Compound & Symmetry & System & Theory & Remark & Result & expt. \\
\hline
MoSn3S8 & R-3m & biaxial ε∥ = +2%, (0001) plane & PET-MAD-S 1.6 (machine-learned potential) & - & volume 24.4 Å³ per atom & - \\
TiTa & Pm-3m & - & PBE & - & volume 17.5 Å³ per atom & - \\
ordered Sn0.5Si0.5C & P3m1 & P3m1 configuration, 25% heteroatomic pairs & PBEsol & - & volume 13.1 Å³ per atom & - \\
TaNbCN & Cm & -1.2% uniaxial strain along [010] & LDA & - & DOS near EF (about ±0.4 eV) 0.381 states/eV per atom & - \\
SrSnS3 & Pnma & uniaxial strain ε = +1.5% along [100] & HSEsol & - & theoretical bandgap 1.52 eV & - \\
cubic PbVO3 & - & spins antiparallel between neighbouring (001) planes & r2SCAN & - & DOS near EF (about ±0.4 eV) 0.356 states/eV per atom; largest local magnetic moment (spin contribution) 0.775 μB & - \\
Ga3PAs2 & P6_3mc & - & GFN1-xTB (tight binding) & - & volume 23.5 Å³ per atom & - \\
B3Al5N8 & Pm & - & SevenNet-0 (machine-learned potential) & - & softest optical mode frequency at q = 0 (negative if unstable) 139.6 cm^-1 & - \\
Ga3Ni2 & P-3m1 & constrained to the Al3Ni2 lattice & r2SCAN & - & DOS near EF (about ±0.2 eV) 0.261 states/eV per atom & - \\
Sr2ZrNbO6 & Amm2 & P = 2 GPa & PBEsol & - & volume 13.4 Å³ per atom & - \\
1T-SnSe2 & P-3m1 & -2.25% uniaxial strain along [1-100] & PBE+D3(BJ) & - & a-axis lattice constant 3.782 Å; lattice constant c 6.063 Å; density 6.034 g/cm3; avg. NN distance rNN 2.705 Å; shortest Se–neighbor distance in the first coordination shell 2.705 Å; longest Se–X distance (X = first-shell neighbor) 2.731 Å & unstrained SnSe2 (P-3m1): a = 3.81, c = 6.14 Å (single crystal); unstrained SnSe2 (trigonal, P-3m1): density 6.01 g/cm³ \\
Ga3PAsSb & P3m1 & - & PET-MAD-S 1.6 (machine-learned potential) & without LO-TO splitting & highest-frequency Γ mode without LO–TO splitting 343 cm^-1 & - \\